Computed values

At the r2SCAN level, MgAg5Sb (P4/mmm) shows a 400–700 nm absorption cross section per volume of a sphere in water in the small-particle limit of 22 μm²/μm³ and a 700–1350 nm absorption cross section per volume of a sphere in water in the small-particle limit of 2.7 μm²/μm³.
According to r2SCAN, YNiGa3 (No. 62) has a 400–700 nm absorption cross section per volume of a sphere in water in the small-particle limit of 13 μm²/μm³ and a 700–1350 nm absorption cross section per volume of a sphere in water in the small-particle limit of 5.6 μm²/μm³.
According to r2SCAN, CeAsSe (No. 62) has a 400–700 nm absorption cross section per volume of a sphere in water in the small-particle limit of 8.3 μm²/μm³ and a 700–1350 nm absorption cross section per volume of a sphere in water in the small-particle limit of 1.4 μm²/μm³.
According to r2SCAN, Zr4Zn3Al (No. 123) has a 400–700 nm absorption cross section per volume of a sphere in water in the small-particle limit of 15 μm²/μm³ and a 700–1350 nm absorption cross section per volume of a sphere in water in the small-particle limit of 5.4 μm²/μm³.
According to r2SCAN, Zr2AgGa3 (Cm) has a 400–700 nm absorption cross section per volume of a sphere in water in the small-particle limit of 13 μm²/μm³ and a 700–1350 nm absorption cross section per volume of a sphere in water in the small-particle limit of 5.2 μm²/μm³.
According to r2SCAN, HfFeCo (No. 74) has a 400–700 nm absorption cross section per volume of a sphere in water in the small-particle limit of 12 μm²/μm³ and a 700–1350 nm absorption cross section per volume of a sphere in water in the small-particle limit of 3.6 μm²/μm³.
At the r2SCAN+rVV10 level, CaAg2SiTe4 (No. 23) shows a 400–700 nm absorption cross section per volume of a sphere in water in the small-particle limit of 5.1 μm²/μm³ and a 700–1350 nm absorption cross section per volume of a sphere in water in the small-particle limit of 0.57 μm²/μm³.
At the r2SCAN level, Ba2PdAg (P21/m) shows a 400–700 nm absorption cross section per volume of a sphere in water in the small-particle limit of 24 μm²/μm³ and a 700–1350 nm absorption cross section per volume of a sphere in water in the small-particle limit of 9.0 μm²/μm³.
According to r2SCAN, AcCdSi (No. 74) has a 400–700 nm absorption cross section per volume of a sphere in water in the small-particle limit of 15 μm²/μm³ and a 700–1350 nm absorption cross section per volume of a sphere in water in the small-particle limit of 6.2 μm²/μm³.
At the r2SCAN level, La2Pt3Ga2 (No. 63) shows a 400–700 nm absorption cross section per volume of a sphere in water in the small-particle limit of 14 μm²/μm³ and a 700–1350 nm absorption cross section per volume of a sphere in water in the small-particle limit of 6.6 μm²/μm³.
According to r2SCAN+rVV10, ordered RuTe1.5Se0.5 (No. 6) has a 400–700 nm absorption cross section per volume of a sphere in water in the small-particle limit of 11 μm²/μm³ and a 700–1350 nm absorption cross section per volume of a sphere in water in the small-particle limit of 3.3 μm²/μm³.
At the r2SCAN level, Ni6AlB3 (Cmc21) shows a 400–700 nm absorption cross section per volume of a sphere in water in the small-particle limit of 18 μm²/μm³ and a 700–1350 nm absorption cross section per volume of a sphere in water in the small-particle limit of 5.6 μm²/μm³.